Calculated properties

Formula	Case	Theory	Remark	RA_doped − RA_clean [fΩ m²]	Specific resistance (resistance × area) [fΩ m²]	R̄ [%]	Landauer conductance per unit area [×10¹⁵ S/m²]
Ti-decorated bcc Mo Σ11(113)[1$\bar{1}$0] symmetric tilt GB	substitutional at Mo site, 3.04 solute atoms/nm²	PBEsol + Landauer transport	the same calculation in r2SCAN missed its lab check on pure metals' clean boundaries; may not be converged	-0.040	0.777	49.4	0.6362
B-decorated Σ5(001) twist GB in fcc-Rh	interstitial segregant, 1.38 atoms/nm² of boundary	r²SCAN + Landauer transport	this method missed its lab check on pure metals' clean boundaries; the solute changed the boundary's structure; may not be converged	-0.001	0.397	48.6	1.224
Mo at a (10$\bar{1}$1)[1$\bar{2}$10] STGB in hcp Ru	substitutional at Ru site, 1.52 solute atoms/nm²	PBEsol + Landauer transport	the same calculation in r2SCAN missed its lab check on pure metals' clean boundaries; may not be converged	0.031	0.314	33.7	1.072
Cl at the Σ9 (114)[1$\bar{1}$0] symmetric tilt boundary in face-centred cubic Cu	substitutional at Cu site, 3.69 solute atoms/nm²	r²SCAN + Landauer transport	this method missed its lab check on pure metals' clean boundaries; a lower structure may exist; the solute changed the boundary's structure; may not be converged; the boundary changed form in its last relaxation	0.331	0.449	33.7	0.7510
CsCl-type RuAl Σ3 (111)[1$\bar{1}$0] symmetric tilt boundary with Mn replacing Ru	with 1.62 solute atoms per square nanometre	PBEsol + Landauer transport	the same calculation in r2SCAN missed its lab check on pure metals' clean boundaries; what a magnetic solute adds depends strongly on the functional; may not be converged	0	1.50	67.5	0.4505
S at the Σ3 (111)[1-10] symmetric tilt grain boundary (coherent twin) in fcc Ir	substituting for Ir, 5.21 solute atoms per nm²	LAK + Landauer transport	the same calculation in r2SCAN missed its lab check on pure metals' clean boundaries; may not be converged	0.548	0.648	54.7	0.8435
NiAl bicrystal (CsCl structure type) with Ni atoms replaced by Si at its Σ9 (221)[1$\bar{1}$0] symmetric tilt boundary	with 1.35 solute atoms per square nanometre	r²SCAN + Landauer transport	this method missed its lab check on pure metals' clean boundaries; a lower structure may exist; may not be converged	-0.080	1.04	52.3	0.5051
interstitial F at the Σ11 (113)[1-10] symmetric tilt grain boundary in fluorite CoSi2	with 1.07 solute atoms per square nanometre	LAK + Landauer transport	the same calculation in r2SCAN missed its lab check on pure metals' clean boundaries; may not be converged	-0.22	1.84	59.4	0.3225